HISS predicts that Y₂InN (001) in Cmcm (d_slab = 12.0 Å) has a calculated E_g of 0.0 eV.
r2SCAN+rVV10 gives Bi₃SbS₂Se₂Te₂ in Cm (remark: doubtful: it includes the strain energy of another functional's geometry) a ΔE_mix vs. C2/m Sb₂SSeTe and C2/m Bi₂SSeTe of -3.596 meV atom⁻¹.
DFT-PBEsol predicts that ordered ZnSi₀.₅Ge₀.₅P₂ in I4̄ has a polycrystalline longitudinal sound velocity of 6.425 km/s, an aggregate shear-wave velocity V_S of 3.718 km/s and a Debye temperature from elastic wave velocities of 458.9 K.
rev-vdW-DF2 gives a neutral vacant Pt site (site 3 of 3) in Sr₂Pt₄AlSi₃ in P4̄m2 (30-atom cell, chemical potentials of the pure elements) (remark: doubtful: it includes the strain energy of another functional's geometry) a formation energy of 2.7 eV.
DFT-r2SCAN gives Rb2CaZn2Se4 in C2/m a calculated E_g of 2.3 eV.
DFT-HSE06 predicts that a neutral vacant Si site (site 5 of 5) in Ge₆Si₅C₃ in Cm (periodic cell with 28 atoms) has an electronic DOS in a window of about ±0.4 eV centered on the Fermi energy of 0.088 states/eV per atom.
vdW-DF3-opt2 predicts that ordered Zr₀.₅Ti₀.₅Si₀.₅Ge₀.₅ (010) in Pm (d_slab = 5.5 Å) (remark: doubtful) has an electronic DOS in a window of about ±0.2 eV centered on the Fermi energy of 0.429 states/eV per atom.
PBEsol+DMFT gives LaRhPtAl₂ (100) in P4/nmm (d_slab = 6.5 Å) a maximum PM-phase persistent d-shell moment of 0.053 Bohr magnetons, a largest instantaneous d-shell moment m_inst of 1.153 Bohr magnetons and a QP mass enhancement of 1.023.
DFT-r2SCAN gives neutral vanadium on the In site in V₆MnIn in Pm3̄ (32-atom cell, chemical potentials of the pure elements) a formation energy of -0.8 eV.
DFT-r2SCAN gives Re substituting for Mo in VMoSb4 in Cm (1 in 6) an a-axis lattice constant of 10.04 Å, a b of 3.621 Å, a c of 8.098 Å, a mean dopant-site bond length (CN = 9) of 2.863 Å and a change in cell volume per atom of -0.279 %.
r2SCAN+SOC gives Hf₆In₂N (0001) in P3̄m1 (d_slab = 20.4 Å) (remark: doubtful: it includes the strain energy of another functional's geometry) a γ_surf of 1.9 J m-2.
DFT (LDA) gives Ti₂WSi₂ (101) in P4/mbm (d_slab = 10.6 Å) (remark: doubtful: it includes the strain energy of another functional's geometry) a γ_surf of 2.8 J m-2.
DFT-r2SCAN gives the (110) surface of Zr4Zn3Al in P4/mmm (4.3 Å film) an average nearest-neighbour interatomic distance of 2.783 Å, a height difference between the highest and lowest nuclei in the film of 2.642 Å and a minimum nearest-neighbour distance of 2.647 Å.
DFT-PBEsol predicts that Ti₃MoRh₂ in P4/mmm has an a-axis lattice constant of 3.098 Å and a c of 9.196 Å.
DFT-HSE06 gives Sc₂Co₂Zn (100) in Immm (d_slab = 5.9 Å) an electronic DOS in a window of about ±0.2 eV centered on the Fermi energy of 0.574 states/eV per atom.
DFT-r2SCAN gives MnRhSb (110) in F4̄3m (d_slab = 6.4 Å) an electronic DOS in a window of about ±0.2 eV centered on the Fermi energy of 0.594 states/eV per atom and a largest local spin magnetic moment μ_spin of 4.287 Bohr magnetons.
HSE06+D3 predicts that a sheet of TaSe₂H in R3m (number of layers: 1) has an E_vac − E_CBM of 3.4 eV.
DFT (LDA) gives LaIrGe in P2₁3 (remark: doubtful: it includes the strain energy of another functional's geometry) a formation enthalpy of -0.8 eV per atom.
DFT-PBEsol predicts that neutral P on the As site (site 3 of 4) in In₇PAs₄Sb₂ in P1 (28-atom cell, chemical potentials of the pure elements) has a formation energy of 0.0 eV.
DFT-PBEsol gives YScCr₂O₈ (100) in I4̄m2 (d_slab = 3.5 Å) a γ_surf of 0.6 J m-2.
MACE-MPA-0 (machine-learned potential) predicts that Y₃Se₂S₂ in C2/m has a V/N of 26 Å³ per atom.
DFT-HSE06 predicts that a (010) film of VMo₂ (roughly 11 Å in thickness, corresponding to a {110} face of the cubic parent) has an electronic DOS in a window of about ±0.2 eV centered on the Fermi energy of 0.611 states/eV per atom.
r2SCAN+rVV10 gives Zn substituting for Li in Li2CrO2F in P-3m1 (1 in 8) (remark: not the ground state) a net magnetic moment of the simulation cell (spin only) of 11 Bohr magnetons and a largest local spin magnetic moment μ_spin of 2.393 Bohr magnetons.
PET-OMat-S (machine-learned potential) gives Sc₂C (101̄1) in R3̄m (d_slab = 14.1 Å) a γ_surf of 1.2 J m-2.
DFT-PBEsol predicts that PtNi₂Ag₃O₆ in C2/m has a bulk modulus B_0 of 158 GPa.
DFT-r2SCAN predicts that a neutral vacant W site in W₃Ni₂N in P4₁32 (periodic cell with 24 atoms) has an electronic DOS in a window of about ±0.4 eV centered on the Fermi energy of 0.673 states/eV per atom.
DFT-r2SCAN predicts that a substitutional Cu impurity at the Sn site in rutile SnO₂ (1 out of 8) has a ΔE_sub of 6.1 eV.
DFT-PBEsol predicts that AgRh5Co6Al4 in Cm has an avg. distance from Rh to its 13 NNs of 2.669 Å and an avg. distance from Ag to its 13 NNs of 2.690 Å.
DFT-PBEsol gives Ga substituting for In (6-fold site) in CaMnIn4Se8 in R3m (1 in 8) an electron spin polarization in an energy window around E_F of 33.21 %.
DFT-r2SCAN gives the (10-10) surface of WRh3 in P63/mmc (14.1 Å film) an electronic DOS in a window of about ±0.2 eV centered on the Fermi energy of 0.797 states/eV per atom.
PBEsol+DMFT gives YTiF₆ in Fm3̄m a maximum PM-phase persistent d-shell moment of 0.975 Bohr magnetons and a largest instantaneous d-shell moment m_inst of 1.207 Bohr magnetons.
DFT-PBEsol gives a substitutional Cu impurity at the Pd site in Nb₆VPd in I4/mmm (1 out of 4) an electronic DOS in a window of about ±0.4 eV centered on the Fermi energy of 1.038 states/eV per atom.